Computed values

compound	symmetry	case	method	remark	result
Sn2Si3Ge5	C2	-	GGA-PBEsol	-	shortest distance from Sn to its first shell of neighbours 2.618 Å; longest distance from Sn to its first shell of neighbours 2.635 Å
orthorhombic perovskite sodium magnesium trifluoride	-	-	GGA-PBEsol	-	static dielectric constant 7
AlP	P63mc	on the lattice of AlAs	MACE-MPA-0 (machine-learned potential)	without LO-TO splitting	highest zone-center phonon frequency 344 cm⁻¹
W2MoO9	Cmmm	-2% uniaxial strain along [010]	GGA-PBEsol	doubtful: the gap is so narrow that the bands may be inverted	mean electron effective mass 0.22 electron masses